First-principles data

Task: estimate the r²SCAN result for Ru3IrNiAl5 intermetallic (P4mm).
Answer: heat of formation -0.81 eV atom⁻¹

Q: What does HSE06 give for MnGaSbS (R3m) (remark: not the ground state)?
A: The volume is 26.1 A^3/atom.